Computed values

Within RPBE, TaAs (I41md) (remark: −1.01 eV and −0.88 eV on other faces) is found to have an adsorption energy of atomic hydrogen at the GGA-RPBE level of -0.558 eV. Al2Se2Te (I4_1md, tetragonal) was studied in r2SCAN, where its shear modulus μ equals 19 GPa and its Young's modulus E equals 46 GPa. Within RPBE, a (301) slab of Pd8Pu (I4/mmm, tetragonal) is found to have an adsorption energy of atomic hydrogen at the GGA-RPBE level of -0.45 eV, an adsorption energy of atomic sulfur at the GGA-RPBE level of -1.298 eV and a ΔE_H* − ΔE_S* (RPBE) of 0.85 eV. A (110) slab of zinc-blende Ge0.5Si0.5 (sites: 1) was studied in RPA, on RPBE's structures, where its H adsorption energy (RPA) equals -0.58 eV. Within r2SCAN, F6LuNa3 (R3, rhombohedral) is found to have a V/N of 14.1 Å3/atom. H2O6P2Zr (P-3m1, trigonal) (wavelength: 589) was studied in HSE06 with independent particles, at long wavelengths, where its static refractive index (HSE06, independent-particle approximation) equals 1.67 and its long-wavelength birefringence in the independent-particle approximation with HSE06 bands equals 0.062. A (0001) slab of Ac6IrO12 (R-3, rhombohedral) was studied in HSE06, as a correction to r2SCAN+rVV10, where its HSE06-calculated ionization energy (IE) equals 5.89 eV and its HSE06 electron affinity of the most stable surface equals 3.77 eV. IrO16Ru7 (Immm, orthorhombic) was studied in r2SCAN (remark: 52% if the elements aren't told apart), where its relative area of the most exposed facet family in the Wulff construction equals 45.2 %. A (11-24) slab of Ga4LaSr (P6/mmm, hexagonal) was studied in r2SCAN, where its workfunction equals 3.52 eV. Within r2SCAN, the (01-15) surface of Ra3Bi2O8 (R-3m) is found to have a valence band maximum below the vacuum level of 6.04 eV. C18IrRh17V36 (P-6m2, hexagonal) was studied in r2SCAN, where its compression modulus equals 261 GPa. C4DyGd (Cmmm, orthorhombic) was studied in PBEsol (remark: 4f moments left out), where its net spin moment equals 0.00 μ_B/atom. Within r2SCAN, rock-salt GdTe is found to have a mass density of 7.84 g/cm^3, an atomization energy per atom of 4.71 eV atom⁻¹ and a DOS at the Fermi level of 0.649 per eV per atom. Y5Fe2Te2 (Cmcm) was studied in r2SCAN+rVV10, where its mass density equals 5.91 g/cm^3, its formation energy ΔEcp relative to the most competing phases equals 22 meV per atom, its atomization energy per atom equals 4.77 eV atom⁻¹ and its DOS at the Fermi level equals 0.40 per eV per atom. The (210) surface of Pd2Tl (Pnma) was studied in r2SCAN, where its r²SCAN adsorption energy E_ads of molecularly adsorbed H2O equals -0.35 eV. Cu16FeGa15Se24S8 (P1) was studied in r2SCAN, where its ΔEf equals -0.59 eV atom⁻¹. A fluorine interstitial in cubic CTi2 was studied in r2SCAN, where its single-atom fluorine binding energy in the host equals 4.56 eV, its relaxation volume Ω_rel of an interstitial fluorine atom equals 3.4 Å^3 and its net spin moment change of the simulation cell after inserting one fluorine atom equals 0.00 Bohr magnetons. Hg2S3Zn (Cmc2_1, orthorhombic) was studied in HSE06, where its calculated smallest direct band-gap energy Eg,dir equals 1.26 eV, its mass density equals 6.57 g/cm^3 and its formation energy ΔEcp relative to the most competing phases equals 6 meV per atom. Rb2NaZn2H5C4O14 (P2_1/c, monoclinic) was studied in G₀W₀@r2SCAN, before the exciton, where its calculated fundamental gap from G0W0 without electron–hole interaction equals 7.77 eV. Ag2GeRaS4 (I-42m, tetragonal) was studied in r2SCAN, where its net spin moment equals 0.00 μ_B/atom. Within vdW-DF-cx, Bi2InTe4 (R-3m, rhombohedral) is found to have a net spin moment of 0.00 μ_B/atom. Ac3O7U (Cmcm, orthorhombic) was studied in HSE06, where its maximum atomic magnetic moment μ_max equals 0.87 Bohr magnetons and its spontaneous magnetization equals 0.06 T. Within r2SCAN+rVV10, In2Se2Te (R-3m, rhombohedral) is found to have a mass density of 6.31 g/cm^3, an atomization energy per atom of 3.18 eV atom⁻¹ and a DOS at the Fermi level of 0.169 per eV per atom. Within HSE06, Ce2O6Th (Immm, orthorhombic) is found to have a calculated band gap of 3.46 eV. Within r2SCAN, La7O2Pb3 (Cmmm, orthorhombic) is found to have a net spin moment of 0.00 μ_B/atom. Interstitial S in Ca4Pd3Cu (Pmm2) was studied in r2SCAN (remark: with one Cu atom pushed out of its site), where its relaxation volume Ω_rel of an interstitial sulfur atom equals 7.5 Å^3. Within r2SCAN, Cr2GaN (P6_3/mmc, hexagonal) is found to have a compression modulus of 152 GPa. Within r2SCAN, a (10-1) slab of Lu2O5Zr (C2/c, monoclinic) (terminated at a different atomic plane) (remark: may be polar) is found to have a surface energy γ of 1.95 J m-2. Ba4Rh (Cmce, orthorhombic) was studied in r2SCAN, where its calculated band gap equals 0.00 eV. Within r2SCAN, a (100) slab of OPdTi3 (I4/mcm, tetragonal) is found to have a workfunction of 3.21 eV. The (001) surface of Dy2GaSi (Amm2) (sites: 2) was studied in RPA, on RPBE's structures, where its CO adsorption energy (RPA) equals -0.98 eV. Hf4MgO32Sr23 (Cmmm, orthorhombic) was studied in r2SCAN, where its net spin moment equals 0.00 μ_B/atom.